DFT results

PBEsol predicts that a Co3Ni2(11-20) slab (R-3m) (6.1 Å film) has a density of electronic states g(E) within roughly 0.2 eV on either side of the Fermi level of 1.235 states/eV per atom, a spin polarisation in the vicinity of the Fermi level of -75.15 % and a highest spin moment of any atom of 1.893 μB.

r2SCAN predicts that a CrCo4(001) slab (I4/m) (5.2 Å film) (remark: doubtful: the cells may be in different spin or electronic states, so their differences needn't come from the stated change) has a workfunction of 4.13 eV.

HSE06 gives the Ag_Sc defect (15-fold site) in Sc5Ge3 (P63/mcm) (1 in 20) a substitution energy E_sub of 1.91 eV.

EV93 gives Nb4W3 (Cm) a calculated bandgap of 0.00 eV.